Simulation summary

[LDA] W3Zr2HfN6 [P3] (remark: doubtful: it includes the strain energy of another functional's geometry): energy relative to the composition-weighted average of HfWN2 and ZrWN2 in their P-6 forms = -1.153 meV/atom